Calculated properties

nitrogen on the oxygen site near the interface of a-Al2O3 on a-In3GaZn2O8, distance to interface 1 = 0.2 Å, in a-Al2O3, Al coordination number 3
functional: HSE06
remark: one site in one model; not converged with the cell's size; this method missed its lab check
Fermi level above the amorphous In3GaZn2O8 VBM at which charge states +2 and +1 have equal formation energy: 1.45 eV
energy from the +2/+1 transition level up to the amorphous In3GaZn2O8 CBM: 0.82 eV
Fermi level above the amorphous Al2O3 VBM at which charge states +2 and +1 have equal formation energy: 1.28 eV
energy from the +2/+1 transition level up to the amorphous Al2O3 CBM: 4.15 eV

Ga on Hf's site near the interface of amorphous HfO2 on amorphous In3GaZn2O8, 0.1 Å into the amorphous In3GaZn2O8 from interface 1, at a site bonded to 6 O
functional: r2SCAN
remark: one site in one model; the glass itself may hold the carrier; involves a charge at which the stack's own anions bond to each other; the same calculation in HSE06 missed its lab check
Fermi level above the amorphous In3GaZn2O8 VBM at which charge states +1 and -1 have equal formation energy: 0.37 eV